Calculated properties

LDA gives a freestanding sheet of Ga6Te2Se3S (remark: doubtful: it includes the strain energy of another functional's geometry) a mixing energy relative to isostructural Ga3TeSe2 and Ga3TeS2 sheets of 0.994 meV atom⁻¹.